Computed values

compound	case	method	remark	result
atomic F adsorbed on Si-terminated tetragonal MoSi2(112) precovered with 14.5 F per nm²	A = 1.24 nm²	rev-vdW-DF2	this method missed its lab check on clean surfaces; the surface itself rearranges; the layer has a lower arrangement that the search missed; may include a further rebuilding of the surface	chemisorption or physisorption energy (negative if bound) -4.92 eV; change in adsorption energy relative to the clean surface (positive = weaker binding) 0.69 eV
(0001) surface of β-Si3N4 with 6.0 OH and 6.0 NH groups per square nanometre	reaction Ru(tmm)(CO)3 → Ru(tmm)(CO)2* + CO (Ru(tmm)(CO)3 = tricarbonyl(trimethylenemethane)ruthenium), surface cell area 1.50 nm², p = 10 Pa	transition-state theory on r2SCAN+rVV10	this method missed its lab check on sticking probabilities; the slab has a lower form; with estimated vibrations	Arrhenius activation energy of the surface reaction starting from the adsorbed state at 250 °C 1.78 eV; log10 of the prefactor of the reaction from the adsorbed state in s⁻¹ at 250 °C 13.3; log10(k/s⁻¹) from the adsorbed state at 250 °C -3.8; log10 of the reverse rate constant in s⁻¹ at 250 °C 7.9; log10 of the fraction of impinging molecules that react at 250 °C -15.8
amorphous In-Ga-Zn oxide (In:Ga:Zn = 5:1:3)	In atom (with a share of the trapped electrons; neighbours O at 2.16, 2.21, 2.33, 2.34 and 2.46 Å; nearest metal In at 2.84 Å; 3.48 Å from the defect) at interstitial H (charge -1; as a hydroxyl; nearest metals Zn at 2.5 Å, Zn at 2.6 Å, Zn at 2.6 Å, In at 2.9 Å and In at 2.9 Å)	HSE06 on r2SCAN geometries	such values missed their lab check, which had only other elements; a learned potential made the glass; metals trap two of the electrons, and in HSE06 such forms are almost never as stable as charge +1; includes a lasting rearrangement of the glass	quadrupole coupling constant C_Q of ¹¹⁵In 245 MHz; electric field gradient asymmetry parameter 0.61
wurtzite-structure Al0.83Sc0.17N with 16.7% of its cation sites occupied by Lu	zero pressure, one Al32Sc8Lu8N48 SQS	DFT-LDA	-	basal-plane static dielectric constant at fixed strain 9.79; κ33 (static, fixed strain) 13.00
Ru(hfac)2 adsorbed on Ru(0001)	hfac: hexafluoroacetylacetonate	rev-vdW-DF2	-	longest C-F bond length in the adsorbate 1.38 Å
gaseous [Zr(NMe2)4]2	-	PBE0-D3(BJ)	-	permanent dipole moment 0.11 D; E_HOMO -5.23 eV; computed E_LUMO − E_HOMO 4.89 eV; zero-point vibrational correction 1719.2 kJ mol⁻¹; S°_298 967 J/(mol K); harmonic wavenumber of the most intense infrared absorption 2964 1/cm
the reaction Al(CH3CH(CH2)CH3)(acac)* → Al(CH3CH(CH2)CH3)* + acac* on Al/Co-terminated CoAl(110)	acac: acetylacetonate	r2SCAN+rVV10//rev-vdW-DF2	this method puts whole depositions too far uphill; the program warned about an electronic state; the slab's lower magnetic state isn't used	energy of reaction with all species adsorbed separately 0.42 eV
amorphous indium gallium oxide with an atomic In:Ga ratio of 1:5	O atom (bonded to 3 Ga; 3.14 Å from the defect) at an O vacancy (charge +2; the missing O was bonded to 1 In and 3 Ga; nearest metals In at 2.0 Å, Ga at 2.2 Å, Ga at 2.4 Å, Ga at 2.8 Å and Ga at 3.3 Å)	r2SCAN meta-GGA	such values missed their lab check; a learned potential made the glass; includes a lasting rearrangement of the glass	oxygen-17 quadrupolar coupling C_Q 6.79 MHz; electric field gradient asymmetry parameter 0.50
monoclinic (P21/c) Hf0.5Zr0.5O2 where Y and Sc occupy 6.25% and 6.25% of the cation sites and compensating vacancies occupy 3.12% of the O sites	zero pressure, one Hf14Zr14Y2Sc2O62 SQS	HSE06 hybrid DFT	not checked against measurements	shortest cell edge in the pseudocubic setting 5.180 Å; intermediate pseudocubic lattice constant 5.183 Å; longest pseudocubic lattice constant 5.332 Å
perovskite SrHfO3 with 1 La for Sr and 1 N for O in 8 formula units	lowest arrangement found, stress-free, space group Pm, pseudocubic axes a ≤ b ≤ c	GGA-PBEsol	the same calculation in r2SCAN+rVV10 missed its lab check; the cell is polar, so this may be a frozen ferroelectric's response	soft-mode frequency ωs in the a direction 134 1/cm; soft-mode frequency ωs in the b direction 209 1/cm; frequency of the soft mode polarized along c 125 1/cm; soft-mode fraction of the ionic dielectric constant along a 0.11; proportion of the ionic dielectric response along b arising from the soft phonon 0.17; soft-mode dielectric strength normalised to the sum over all polar phonons (E ∥ c) 0.21
4-atom tungsten nucleus on clean θ-TaN(0001) (Ta-terminated)	non-reacted adsorption configuration	RPBE	the same calculation in r2SCAN+rVV10 missed its lab check	energy of the heaped or upright form less the flat-lying form 1.46 eV
H_i in a-In-Ga-Zn-O (In:Ga:Zn = 1:1:4)	mean over sites, EF = Ec, versus ½H2	DD-PBE0	a learned potential made the glass; not checked against measurements	E_form, charge state +1 -0.26 eV; formation energy E_form at net charge -1, using only hydride-type structures at net charge -1 0.57 eV